Computed values

| Crystal | Symmetry | Case | Functional | Remark | Result |
|---|---|---|---|---|---|
| MgNi4S8 | R-3m | neutral Ni vacancy (site 2 of 2), 26-atom cell | PBE | - | D(E) averaged from about 0.4 eV below to about 0.4 eV above EF 0.544 states/eV per atom |
| MoReS2Te2 | #44 | N on the S site (next to 1 Mo and 2 Re), with 25% nitrogen | LAK | doubtful: the average over energy may be far from the value at the Fermi level itself, and can even change the other way | D(E) averaged from about 0.4 eV below to about 0.4 eV above EF 0.436 states/eV per atom |
| Ru5Pt | #59 | - | r2SCAN | - | D(E) averaged from about 0.4 eV below to about 0.4 eV above EF 0.922 states/eV per atom |
| Zr4Al2CN | #164 | Ta on the Zr site (next to 3 N), 1/16 substitution | PBE | - | D(E) averaged from about 0.4 eV below to about 0.4 eV above EF 0.384 states/eV per atom |
| TaWSSe3 | P3m1 | neutral Ta vacancy, 24-atom cell | optB88-vdW | - | D(E) averaged from about 0.4 eV below to about 0.4 eV above EF 0.297 states/eV per atom |
| GeSi2C2Sn | #119 | neutral Ge monovacancy, 54 atoms per supercell | r2SCAN | - | D(E) averaged from about 0.4 eV below to about 0.4 eV above EF 0.089 states/eV per atom |
| NbSiC2 | #156 | - | PBEsol | - | D(E) averaged from about 0.4 eV below to about 0.4 eV above EF 0.291 states/eV per atom |
| W2Mo2Se3Te5 | Pm | As substituting for Te (site 3 of 5), 1 in 10 | PBE | - | D(E) averaged from about 0.4 eV below to about 0.4 eV above EF 0.326 states/eV per atom |
| TaWMo2P4 | #38 | S on the P site (next to 3 Mo, 1 Ta and 2 W), with 8.33% sulfur | PBEsol | - | D(E) averaged from about 0.4 eV below to about 0.4 eV above EF 0.449 states/eV per atom |
| HfZr2N3 | #164 | neutral N interstitial, 24 atoms per supercell | PBEsol | - | D(E) averaged from about 0.4 eV below to about 0.4 eV above EF 0.252 states/eV per atom |
| Ge5As3 | #221 | - | PBEsol | - | D(E) averaged from about 0.4 eV below to about 0.4 eV above EF 0.439 states/eV per atom |
| NbMoN2 | #25 | neutral N monovacancy (next to 2 Mo and 4 Nb), 32 atoms per supercell | PBEsol | - | D(E) averaged from about 0.4 eV below to about 0.4 eV above EF 0.400 states/eV per atom |
| C14 HfAl2 | #194 | Sc on the Hf site, 1/12 substitution | PBEsol | - | D(E) averaged from about 0.4 eV below to about 0.4 eV above EF 0.378 states/eV per atom |
| rock-salt yttrium monoantimonide | - | Si on the Sb site, 1/16 substitution | PBE | - | D(E) averaged from about 0.4 eV below to about 0.4 eV above EF 0.188 states/eV per atom |
| molybdenum | #166 | - | revPBE | - | D(E) averaged from about 0.4 eV below to about 0.4 eV above EF 0.649 states/eV per atom |
| TaW2Mo2C5 | #156 | Mn on the W site (site 1 of 2), with 16.7% manganese | PBE | - | D(E) averaged from about 0.4 eV below to about 0.4 eV above EF 0.279 states/eV per atom |
| Mg3Cu5 | #21 | neutral Cu monovacancy (site 2 of 4), 32 atoms per supercell | revPBE+D3(BJ) | - | D(E) averaged from about 0.4 eV below to about 0.4 eV above EF 0.291 states/eV per atom |
| fcc copper | - | neutral H interstitial, 27 atoms per supercell | PBEsol | - | D(E) averaged from about 0.4 eV below to about 0.4 eV above EF 0.298 states/eV per atom |
| LaRu2P2 | #139 | - | r2SCAN | - | D(E) averaged from about 0.4 eV below to about 0.4 eV above EF 0.471 states/eV per atom |
| fluorite-type lutetium dihydride | #225 | Y on the Lu site, 1/8 substitution | r2SCAN+SOC | - | D(E) averaged from about 0.4 eV below to about 0.4 eV above EF 0.186 states/eV per atom |
| ordered Hf0.6Zr0.4N | #12 | O on the N site (site 3 of 3), with 10% oxygen | PBEsol | - | D(E) averaged from about 0.4 eV below to about 0.4 eV above EF 0.313 states/eV per atom |
| LiNiP2O7 | #5 | neutral O monovacancy (site 2 of 4), 33 atoms per supercell | r2SCAN | - | D(E) averaged from about 0.4 eV below to about 0.4 eV above EF 0.166 states/eV per atom; degree of spin polarisation around EF -32.24 %; net μ_spin per cell 5 μ_B; max. atomic spin moment ms 1.681 μ_B |
| HfZr2TiSi8 | #8 | - | PBEsol | - | D(E) averaged from about 0.4 eV below to about 0.4 eV above EF 0.261 states/eV per atom |
| Ge3C | #115 | neutral Ge monovacancy (next to 4 Ge), 32 atoms per supercell | GFN1-xTB (tight binding) | - | D(E) averaged from about 0.4 eV below to about 0.4 eV above EF 0.145 states/eV per atom |
| CaMgGe2Si2 | #160 | - | PBEsol | - | D(E) averaged from about 0.4 eV below to about 0.4 eV above EF 0.225 states/eV per atom |
| NbWSe4 | #187 | Bi on the W site, 1/4 substitution | PBE+D3(BJ) | - | D(E) averaged from about 0.4 eV below to about 0.4 eV above EF 0.571 states/eV per atom |
| NbWTe4 | #187 | I on the Te site (next to 3 W), with 6.25% iodine | LDA | - | D(E) averaged from about 0.4 eV below to about 0.4 eV above EF 0.496 states/eV per atom |
| W2Co3Mo3 | C2 | - | PBE | - | D(E) averaged from about 0.4 eV below to about 0.4 eV above EF 1.144 states/eV per atom |
| Sn4As3 | #166 | neutral As monovacancy (site 1 of 2), 28 atoms per supercell | optB88-vdW | - | D(E) averaged from about 0.4 eV below to about 0.4 eV above EF 0.341 states/eV per atom |
| ordered Zr0.5Ti0.5Si | #11 | Al on the Si site (next to 2 Si, 3 Ti and 4 Zr), with 6.25% aluminum | r2SCAN | - | D(E) averaged from about 0.4 eV below to about 0.4 eV above EF 0.361 states/eV per atom |
| TiRuO4 | #65 | - | PBE | - | D(E) averaged from about 0.4 eV below to about 0.4 eV above EF 0.536 states/eV per atom; degree of spin polarisation around EF -37.70 %; max. atomic spin moment ms 0.758 μ_B |
| CoNi3Si4 | #146 | - | BLYP | - | D(E) averaged from about 0.4 eV below to about 0.4 eV above EF 0.347 states/eV per atom |